With PW6B95-D3(BJ)//ωB97X-D3(BJ), we obtain for the gas-phase reaction Zr(N(CH3)2)4 + Si(NH2)4 → Zr(NHSi(NH2)3)(N(CH3)2)3 + HN(CH3)2 (second reactant: a molecular model of an amino group; surface modeled: silicon nitride) (remark: not checked against measurements; the new group bends back onto the metal, which a surface may not allow) a reaction enthalpy at 298 K of -42.0 kJ/mol. Calculations on a threefold-coordinated C atom (Si_3≡C•) near the interface of SiO2 on polar 4H-SiC faces (0.9 Å into the 4H-SiC from interface 2, the C face, (000-1), of 4H-SiC against SiO2) with TASK (remark: one site in one model; one charge is only metastable; the same calculation in HSE06 failed its lab check) yield a transition level above valence band of 4H-SiC (+1/0) of -0.25 eV. With r²SCAN+rVV10//rev-vdW-DF2, we obtain for c-[C(CC)CHCHCHCH]* → CHCHCHCHCCC* on Mo(110) (remark: the same calculation in rev-vdW-DF2 missed its lab check) an activation barrier from the adsorbed reactant of 0.94 eV. Calculations on the reaction O-WF5* + H → O-WF4* + HF (ligand's removal by a hydrogen atom; following O-H* + WF6 → O-WF5* + HF; the grafted W is bonded to one O of the surface) on α-cristobalite SiO2(101) with 4.9 single silanols per nm² (1.63 nm² cell) with RPBE//r²SCAN+rVV10 (remark: not checked against measurements; no other adsorption site was searched) yield an adsorption energy before reaction (negative if bound) of 0.02 eV. Calculations on the Mo monomer on Cu(100) with a quarter of the first-layer atoms replaced by Mn with r²SCAN+rVV10 (remark: not checked against measurements; functionals disagree on its spin; the added element's arrangement is assumed) yield a barrier for exchange with a surface atom of 0.821 eV. With DFT (r2SCAN), we obtain for Se_O in alpha-aluminum oxide (neutral) a distance from Se to Al (the 2 nearest Al) of 2.14 Å, a stretching force constant between Se and Al (the 2 nearest Al) of 18.3 eV/Å², a distance from Se to Al (the 3rd to 4th nearest Al) of 2.24 Å and a stretching force constant between Se and Al (the 3rd to 4th nearest Al) of 12.3 eV/Å². Calculations on the H_i-O_i defect pair in cubic Al (aluminum) [Fm-3m, No. 225] (108-site supercell, 2.22 Å apart, sharing 2 host neighbours, H beside 4 Al, O beside 4 Al) with DFT (r2SCAN) (remark: not checked against measurements) yield a binding energy (positive if they attract) of 0.171 eV. With PBEsol ΔSCF on r²SCAN+rVV10 geometries, we obtain for a Si atom (bonded to 2 F) of gaseous silicon difluoride (SiF2) (isolated molecule) a core-level Si 2p3/2 binding energy (from the vacuum level, calibrated to one measured line) of 110.19 eV and a core-level Si 2p3/2 binding-energy shift (relative to Si bonded to 4 H in gaseous SiH4) of 3.09 eV. With CCSD(T)//ωB97X-D3(BJ), we obtain for the gas-phase DEA channel Al(SiH3) + e⁻ → Al⁻ + SiH3 (remark: not checked against measurements) a thermochemical threshold energy at 0 K of 1.99 eV. With DFT (r2SCAN), we obtain for Mg_i in t-hafnia (remark: this charge state isn't settled) a distance from the Mg atom to its nearest neighbour, O (charge +2) of 1.99 Å and a distance from the Mg atom to its nearest neighbour, O (charge 0) of 1.96 Å. With PBE0-D3(BJ), we obtain for the gas-phase reaction In(nBu)Cl2 → InCl2 + nBu (remark: not checked against measurements) a bond dissociation enthalpy at 298 K of 240.4 kJ/mol and a reaction entropy at 298 K and 1 bar of 185 J/(mol K). With DFT (r2SCAN), we obtain for an O atom (bonded to 2 In and 1 Zn; 3.43 Å from the defect) at an O vacancy holding one H (charge +1; as H on metal; the missing O was bonded to 3 In and 1 Ga; nearest metals Ga at 1.9 Å, In at 2.3 Å, In at 2.4 Å, In at 2.5 Å and In at 3.0 Å) in low-density amorphous InGaZnO4 (5.53 g/cm³) (remark: not checked against measurements; a learned potential made the glass; without the cell's charged background, about 0.2 eV higher per unit of positive charge; with the core hole its sign may differ) an initial-state O 1s binding-energy shift (relative to its element's mean in the defect-free film) of -0.49 eV and an initial-state O 1s binding-energy shift (relative to the same atom without the defect) of 0.09 eV.